We ran PBEsol on Mg2SnGeO6 (Cm, No. 8) (-1.5% biaxial (100) strain at constant perpendicular cell length) and found that its mean nearest-neighbor separation is 1.858 angstrom, its shortest bond length from Ge to its first coordination sphere is 1.710 angstrom and its distance from Ge to its farthest first-shell neighbor is 1.849 angstrom.